{"compound": "MFM capacitor at V = 0 (film: Pca21 Hf₀.₅Zr₀.₅O₂ (001), both electrodes: TiN (111) with Ti termination)", "system": "8 cation planes thick, ordered alloy, rock-salt TiN strained to fit the film, abrupt single-domain model, polarization counted from cubic fluorite, with 1 O added for each outermost cation at its top interface, polarized away from the top interface", "method": "TASK on r²SCAN+rVV10 geometries", "remark": "not checked against measurements; the film became distorted at an interface", "electric field in the film perpendicular to the interfaces (positive in the polarisation direction) [MV/cm]": -6.6}
{"compound": "rhodplumsite (Rh₃Pb₂S₂)", "system": "r2SCAN structure", "method": "r²SCAN + Boltzmann transport with a constant relaxation time", "remark": "this method missed its lab check on Hall coefficients for a constant mean free path", "weak-field ordinary Hall coefficient at 295 K with the magnetic field along the a axis [×10⁻¹⁰ m³/C]": -5.86, "low-field ordinary Hall coefficient RH at 295 K for B ∥ c [×10⁻¹⁰ m³/C]": -0.484, "direction-averaged initial slope dρ_H/dB of the ordinary Hall resistivity at 295 K (negative if electron-like) [×10⁻¹⁰ m³/C]": -4.07}
{"compound": "3C-silicon carbide", "space_group": "F4̄3m", "system": "Pd_Si center", "method": "r²SCAN", "distance between Pd and its nearest neighbor C in the -1 charge state [Å]": 2.09, "displacement of Pd from the lattice site in charge state -1 [Å]": 0.01}
{"compound": "added Ir atom in a-SiO₂", "system": "charge +3, Fermi level at mid-gap, mean over cells' lowest sites", "method": "HSE06 on r²SCAN geometries", "remark": "not checked against measurements; a learned potential made the glass", "solution energy with a gas-phase Ir atom as reference [eV]": 3.88}
{"compound": "RuF₅ adsorbed on Ru/Si-terminated CsCl-type RuSi(110)", "method": "detailed balance with unit sticking on r²SCAN+rVV10//rev-vdW-DF2", "remark": "the same calculation in rev-vdW-DF2 missed its lab check on binding energies; some starts fell apart, so it may be short-lived", "log10 k_des (s⁻¹) at 200 °C": -31.6, "log10 k_des (s⁻¹) at 300 °C": -23.4, "log10 k_des (s⁻¹) at 400 °C": -17.6}
{"compound": "decomposition of surface-bound MoN(CO)₂ to surface-bound Mo(CO)₂ and nitrogen adatom on Mo(110)", "method": "rev-vdW-DF2", "remark": "this method puts whole depositions too far uphill", "reaction energy relative to isolated adsorbed species, without coadsorbate interactions [eV]": 0.22}
{"compound": "reaction IrO(OH)₂(g) → Ir(OH)₂(g) + O(g)", "method": "CCSD(T)//ωB97X-D3(BJ)", "remark": "not checked against measurements; includes a large, rough spin-orbit shift; a ground state's spin is unsure", "ΔE_diss(0 K) [eV]": 4.80}
{"compound": "diamond cubic silicon", "space_group": "Fd3̄m", "system": "interstitial Br diffusion, path: the lowest for long-range travel, charge +1", "method": "r²SCAN", "remark": "a change of spin could lower the barrier; a rival form or path lies close; this method missed its lab check", "migration volume (positive if pressure raises the barrier) [Å^3]": 3.1, "biaxial strain sensitivity of the activation energy for migration, (001) plane, tension positive, signed minimum over orientations [meV/%]": -75, "strain derivative of the migration barrier for biaxial strain in the (001) plane (tensile positive), maximum over orientations [meV/%]": 78, "lowest (signed) strain coefficient of the migration energy among orientations, under uniaxial tension along [110] [meV/%]": -35, "largest (most positive) strain coefficient of the migration energy among orientations, under uniaxial tension along [110] [meV/%]": 77}
{"compound": "slab model of the orthorhombic Pca21 Hf₀.₅Zr₀.₅O₂ (110) surface (free-standing, 8 cation layers)", "system": "polar axis c, Hf and Zr in alternate planes, with 3 × (O added as a peroxide) on each face per 37 Å² cell", "method": "r²SCAN+rVV10", "remark": "the same calculation in HSE06 missed its lab check; the k-mesh can miss a band edge", "IE from the bulk valence band edge (higher-E_vac face) [eV]": 9.15, "ionisation energy from the bulk band edge (face with the lower vacuum level) [eV]": 8.74}
{"compound": "platinum silicide", "space_group": "Pnma", "system": "Nᵢ center", "method": "PBEsol + defect scattering theory", "remark": "not checked against measurements; the crystal distorts easily, so it may depend on the cell; a host atom left its site as it relaxed", "isotropic average of the dilute-limit defect resistivity per at.% [μΩ cm per at.%]": 38.3, "specific residual resistivity along the a axis (dilute limit) [μΩ cm per at.%]": 34.7, "b-axis residual resistivity per atomic percent in the dilute limit [μΩ cm per at.%]": 33.6, "out-of-plane (c-axis) residual resistivity per at.%, dilute limit [μΩ cm per at.%]": 46.7}
{"compound": "monoclinic hafnia", "space_group": "P2₁/c", "system": "Taᵢ center, net spin 0 μB at charge +1 and 1 μB at charge 0", "method": "r²SCAN", "remark": "this method missed its lab check", "(+/0) defect level above the top of the valence band [eV]": 3.79, "(+/0) defect level below the bottom of the conduction band [eV]": 0.80}
{"compound": "freestanding rutile-type SnO₂ (P42/mnm) nanosheet with (001) faces and a thickness of 3 cation layers", "system": "bare", "method": "one-shot HSE06 on r²SCAN+rVV10 orbitals and geometries", "remark": "this method missed its lab check; the k-mesh can miss a band edge", "bulk-referenced ionization potential (average of the two surfaces) [eV]": 7.77}
{"compound": "hydroxylated monoclinic ZrO₂(1̄11) with 4.5 bridging OH nm⁻²", "system": "reaction C6H11* + H2 → C6H12 + H* at a full inhibitor layer of 3-hexyne (bound by hexyne + H* → C6H11*; 3.0 per nm²), 1.33 nm² cell", "method": "optB88-vdW//r²SCAN+rVV10", "remark": "r2SCAN+rVV10 missed its lab check on layers' densities and losses; the adsorbed and transition states count from slightly different forms of the surface; the reference surface relaxed to a lower form", "activation barrier from the adsorbed state [eV]": 2.68}
{"compound": "amorphous In-Ga-Zn-O (In:Ga:Zn = 1:4:1)", "system": "O atom (bonded to 2 In and 1 Ga; 2.66 Å from the defect) at an O vacancy (charge 0; the missing O was bonded to 1 In and 2 Ga; nearest metals Ga at 1.3 Å, Ga at 1.6 Å, In at 2.2 Å, In at 3.4 Å and Ga at 3.4 Å)", "method": "LAK on r²SCAN geometries", "remark": "such values missed their lab check; a learned potential made the glass", "C_Q(¹⁷O) [MHz]": 4.72}
{"compound": "gas-phase dissociation GeH2(NCMe) → GeH2 + MeCN", "system": "NCMe: acetonitrile", "method": "CCSD(T)//ωB97X-D3(BJ)", "remark": "not checked against measurements", "ΔE_diss(0 K) [eV]": 0.63}
{"compound": "TiN(100), initially unterminated, after 2.8 N/nm² were exchanged for 3 F each", "system": "removal of one surface atom as Ti(g), 0.71 nm² cell", "method": "r²SCAN+rVV10", "remark": "not checked against measurements; a rebuilt layer, which a real surface needn't reach; an upper bound", "energy of removal at the most favourable site found, using surface ligands where any are needed [eV]": 6.90}